Formula, System, Theory, Remark, Result
gas-phase ion-pair formation e⁻ + Ir(hfac)(C2H4) → Ir(hfac)⁻ + C2H4⁺ + e⁻, hfac: hexafluoroacetylacetonato, PBE0-D3(BJ)//ωB97X-D3(BJ), not checked against measurements, thermochemical reaction threshold ΔE(0 K) 11.00 eV
wurtzite-structure GaN containing 8.33 at.% magnesium and 4.17 at.% niobium relative to total cations, "fully relaxed, single Ga42Mg4Nb2N48 SQS", hybrid DFT (HSE06), not checked against measurements, piezoelectric coupling coefficient k_t^2 2.3 %
Ti(0001) + 0.8 Cl nm⁻² (terrace), "etch step *TiCl + *Cl → TiCl2(g) (the Ti is an adatom, and takes Cl from the terrace), A = 1.19 nm² per surface cell", r²SCAN+rVV10, r2SCAN+rVV10's magnetism here may be an artefact; the open-shell product is less sure, ZPVE correction to the reaction energy to the isolated products -0.05 eV
an extra Ru atom in amorphous Al2SiO5, mean over cells' lowest sites, PBEsol on r²SCAN geometries, not checked against measurements; a learned potential made the glass; this method may prefer other sites, (+3/+2) level relative to the valence band maximum 0.81 eV; (+2/0) level relative to the valence band maximum 1.48 eV
the third transition state in the aqueous cleavage of the Si-N bond of Si(NH2)F2-NH2 (a cluster model of silicon nitride) by H3PO4, "3 further explicit waters, etchant at 1 mol/L, associative path; at this point: H transfer", ωB97M-V/SMD//B3LYP-D4, -, WBI of the Si–N bond to the leaving group 0.45; IAO-derived charge of the silicon center 1.96 e; IAO partial charge of the leaving nitrogen atom -0.78 e
"amorphous mixed oxide of indium, gallium and zinc in the atomic proportions 10:1:1", "Zn atom (bonded to 5 O; 3.48 Å from the defect) at an O vacancy holding one H (charge +1; as H on metal; the missing O was bonded to 4 In; nearest metals In at 2.0 Å, In at 2.3 Å, In at 2.6 Å, In at 2.7 Å and Ga at 3.4 Å)", LAK on r²SCAN geometries, such values missed their lab check; a learned potential made the glass, ⁶⁷Zn NQCC (C_Q) 15.9 MHz
amorphous HfO2 with 6.7×10¹⁴ OH/cm², "reaction O-[C3H9Si]* + HfCpCl3 → O-Hf(C5H5)Cl2* + [C3H9Si]Cl (HfCpCl3 = trichloro(cyclopentadienyl)hafnium) at a full inhibitor layer of (dimethylamino)trimethylsilane (bound by SiMe3(NMe2) + H* → SiC3H9* + C2H7N; 2.5 per nm²), 1.19 nm² periodic slab, gas held at 10 Pa", transition-state theory on rev-vdW-DF2//r²SCAN+rVV10, "not checked against measurements; from a constrained structure, not a true saddle; one patch of a glass that a learned potential made; the products lie above the transition state; with estimated vibrations", "common logarithm of the net per-site reaction rate in s⁻¹ at 150 °C, competition from other reactions ignored -5.0; common logarithm of the net per-site reaction rate in s⁻¹ at 250 °C, competition from other reactions ignored -4.5; common logarithm of the net per-site reaction rate in s⁻¹ at 350 °C, competition from other reactions ignored -4.0"
gaseous SbH2, name: antimony dihydride, ωB97M-V//ωB97X-D3(BJ), -, Sb 5p contribution to the orbital from which the electron is removed in vertical ionisation 99 %; RMS radius of the orbital vacated by vertical ionization 1.6 Å
the aqueous cleavage of the Si-O bond of Si(OH)3-OTi(OH)3 (a cluster model of a silicate of Ti) by HF2⁻, "3 further explicit waters, etchant at 1 mol/L, associative path", r²SCAN-D4/SMD//B3LYP-D4, "this method missed its lab check; the change with temperature is unreliable; the metal has fewer neighbors than in many solids, so may react far more easily than its film; the metal may hold too few waters; forms with a further bridge, which can be much lower, were left out", log10(k_Eyring/s⁻¹) per bond at 80 °C with 1 mol/L etchant 5.4
SiMe2Cl2 adsorbed on amorphous SiO2 with 4.1 OH per nm², "intact molecule, surface coverage 0.69 nm^-2", HSE06-D3//r²SCAN+rVV10, "the same calculation in r2SCAN+rVV10 missed its lab check; one small patch, and a learned potential made the glass; the surface is metastable, as it has a lower form", adsorption energy (negative if bound) -0.94 eV
gas-phase reaction HF + Si(CH3)(OSiH3)3 → CH4 + SiF(OSiH3)3, second reactant: a molecular model of a methyl; surface modeled: a low-k organosilicate, transition-state theory with Eckart tunneling on PBE0-D3(BJ)//ωB97X-D3(BJ), not checked against measurements, log₁₀ of the rate coefficient in cm³ molecule⁻¹ s⁻¹ at 100 °C in the high-pressure limit -33.0; log₁₀ of the rate coefficient in cm³ molecule⁻¹ s⁻¹ at 200 °C in the high-pressure limit -28.9; log₁₀ of the rate coefficient in cm³ molecule⁻¹ s⁻¹ at 300 °C in the high-pressure limit -26.2; log₁₀ of the rate coefficient in cm³ molecule⁻¹ s⁻¹ at 400 °C in the high-pressure limit -24.3
the reactant complex of the gas-phase oxygen transfer WO3 + CO → WO2 + CO2, singlet, PW6B95-D3(BJ)//ωB97X-D3(BJ), not checked against measurements, relative enthalpy ΔH at 298 K (isolated reactants taken as zero) -135.7 kJ mol⁻¹